Simulation summary

| Crystal | Symmetry | Case | Method | Remark | Result |
|---|---|---|---|---|---|
| Al2B6N5P3 | P3m1 | S substituting for P (site 1 of 3), 8.33% S | DFT-PBEsol | - | theoretical electronic gap between occupied and empty levels 0.000 eV |
| K3DyV2O8 | P-3m1 | - | HISS | not the ground state | theoretical electronic gap between occupied and empty levels 5.816 eV; highest spin moment of any atom 4.924 Bohr magnetons |
| ordered Ga<sub>0.25</sub>Al<sub>0.75</sub>N | I-42m, tetragonal | C<sub>N</sub> defect, 1 of 20 replaced | DD-RSH-CAM | - | theoretical electronic gap between occupied and empty levels 2.456 eV; net spin magnetisation per cell 1 Bohr magnetons; highest spin moment of any atom 0.467 Bohr magnetons |
| Mg<sub>3</sub>Cd<sub>2</sub>ZnTe<sub>6</sub> | P-4m2, tetragonal | As<sub>Te</sub> defect (site 2 of 3), 1 of 24 replaced | DFT-HSE06 | - | theoretical electronic gap between occupied and empty levels 0.000 eV |
| In<sub>5</sub>AlAs<sub>4</sub>Sb<sub>2</sub> | P1, triclinic | Se<sub>Sb</sub> defect (next to 1 Al and 3 In), 1 of 4 replaced | r2SCAN+SOC | - | theoretical electronic gap between occupied and empty levels 0.000 eV |
| Ca<sub>2</sub>Zn<sub>2</sub>As<sub>3</sub> | P-1, triclinic | Au<sub>Zn</sub> defect (site 1 of 2), 1 of 8 replaced | optB86b-vdW | - | theoretical electronic gap between occupied and empty levels 0.000 eV |
| ordered In<sub>0.125</sub>Ga<sub>0.875</sub>P<sub>0.125</sub>Sb<sub>0.875</sub> | Cm, monoclinic | neutral Sb<sub>i</sub> defect, 32-atom simulation cell | DFT-HSE06 | - | theoretical electronic gap between occupied and empty levels 0.000 eV |
| La2CoAlO6 | R-3 | Mg substituting for Co, 1 in 4 | DFT-r2SCAN | - | theoretical electronic gap between occupied and empty levels 0.000 eV |
| RbYIn2Cl6 | R3 | S substituting for Cl (site 2 of 2), 1 in 24 | DD-RSH-CAM | - | theoretical electronic gap between occupied and empty levels 2.324 eV; net spin magnetisation per cell 1 Bohr magnetons; highest spin moment of any atom 0.403 Bohr magnetons |
| TaAs (tantalum arsenide) | I4<sub>1</sub>md, tetragonal | Si<sub>As</sub> defect, 1 of 18 replaced | DFT-HSE06 | - | theoretical electronic gap between occupied and empty levels 0.000 eV |
| As2Te3 | P-1 | S substituting for As, 1 in 18 | rVV10 | - | theoretical electronic gap between occupied and empty levels 0.000 eV |
| Y<sub>6</sub>RuI<sub>10</sub> | P-1, triclinic | neutral O<sub>i</sub> defect, 34-atom simulation cell | GW (G0W0@r2SCAN) | - | theoretical electronic gap between occupied and empty levels 1.001 eV |
| ordered In<sub>0.25</sub>Ga<sub>0.75</sub>S | R3m, rhombohedral | Sn<sub>Ga</sub> defect (site 1 of 3), 1 of 12 replaced | HSE06+D3(BJ) | - | theoretical electronic gap between occupied and empty levels 0.000 eV |
| NaBa<sub>3</sub>SbO<sub>6</sub> | R-3c, rhombohedral | neutral V<sub>Na</sub> defect, 44-atom simulation cell | DD-PBE0 | - | theoretical electronic gap between occupied and empty levels 0.000 eV; net spin magnetisation per cell 1 Bohr magnetons; highest spin moment of any atom 0.115 Bohr magnetons |
| ordered W<sub>0.75</sub>Mo<sub>0.25</sub>S<sub>1.25</sub>Te<sub>0.75</sub> | Pm, monoclinic | - | r2SCAN+rVV10 | - | theoretical electronic gap between occupied and empty levels 0.095 eV |
| In6Al2P5Sb3 | Pm | Ru substituting for In (site 5 of 6), 1 in 12 | DFT-PBEsol | - | theoretical electronic gap between occupied and empty levels 0.000 eV |
| ordered InAs<sub>0.25</sub>Sb<sub>0.75</sub> | Pm, monoclinic | neutral V<sub>Sb</sub> defect (site 1 of 3), 32-atom simulation cell | SOGGA | - | theoretical electronic gap between occupied and empty levels 0.000 eV |
| chalcopyrite zinc silicon arsenide | - | Hf<sub>Zn</sub> defect, Hf doping level: 25% | DFT-HSE06 | - | theoretical electronic gap between occupied and empty levels 0.000 eV |
| InP (indium phosphide) | - | Co<sub>In</sub> defect, 1 of 16 replaced | DFT-PBEsol | - | theoretical electronic gap between occupied and empty levels 0.000 eV |
| SnPt<sub>2</sub>SSe<sub>5</sub> | P3m1, trigonal | Te<sub>S</sub> defect, 1 of 4 replaced | HSE06+D3(BJ) | - | theoretical electronic gap between occupied and empty levels 0.085 eV |
| cesium hexabromouranate(IV) | Fm-3m, No. 225 | Gd substitutional on U, 1 in 4 | DFT-HSE06 | - | theoretical electronic gap between occupied and empty levels 0.000 eV; net spin magnetisation per cell 12 Bohr magnetons; highest spin moment of any atom 6.982 Bohr magnetons |
| ordered Cd<sub>0.5</sub>Hg<sub>0.5</sub>Se<sub>0.5</sub>Te<sub>0.5</sub> | P-4m2, tetragonal | As<sub>Te</sub> defect (next to 4 Hg), 1 of 8 replaced | PBEsol+D3(BJ) | - | theoretical electronic gap between occupied and empty levels 0.000 eV |
| ordered PtS<sub>0.75</sub>SeTe<sub>0.25</sub> | Cm, monoclinic | neutral V<sub>Se</sub> defect (site 1 of 4), 24-atom simulation cell | DFT-HSE06 | - | theoretical electronic gap between occupied and empty levels 0.000 eV |
| Rb<sub>2</sub>Ag<sub>2</sub>GeS<sub>4</sub> | C2/c, monoclinic | As<sub>S</sub> defect (site 2 of 2), 1 of 16 replaced | HSE12 | - | theoretical electronic gap between occupied and empty levels 1.573 eV; net spin magnetisation per cell 1 Bohr magnetons; highest spin moment of any atom 0.346 Bohr magnetons |